DFT results

Compound & Space group & System & Theory & Remark & Result \\
\hline
Cu2FeSiSe4 & Fmm2 & neutral copper antisite on the iron site (CuFe), calculated in a cell of 32 atoms & GGA-PBEsol & - & mean outward shift of the defect site's first shell of neighbours -0.003 Å; largest shift of a host atom 0.044 Å \\
HfNi2As2 & P-3m1 & - & GGA-PBEsol & - & formation energy -0.6 eV per atom \\
Sc2GaAl3N6 & P3m1 & neutral N vacancy (site 6 of 6), 48-atom cell, from the pure elements & optB86b-vdW & doubtful: it includes the strain energy of another functional's geometry & formation energy 4.2 eV \\
V3Mo(001) slab & Cmcm & thickness t = 8.6 Å & HSE & doubtful: it includes the strain energy of another functional's geometry & surface energy 2.8 J/m² \\
CaAl2O4 & P21/m & Ti substituting for Ca, 1 in 4 & r²SCAN & - & calculated gap between filled and empty levels 2.019 eV \\
Cd4ZnSSe4 & R3m & neutral sulfur antisite on the selenium site (SSe) (site 1 of 4), calculated in a cell of 30 atoms & HSE & - & calculated widest gap near the Fermi level 1.609 eV; calculated gap between filled and empty levels 1.609 eV \\
RbSrCl2Br(100) slab & P4/mbm & thickness t = 7.6 Å & WC & - & ionization potential 6.5 eV \\
SbTeCl & P3m1 & neutral interstitial tellurium (Te_i), supercell size: 27 atoms, reference: pure elements & HSE06+D3(BJ) & doubtful: it includes the strain energy of another functional's geometry & formation energy 1.7 eV \\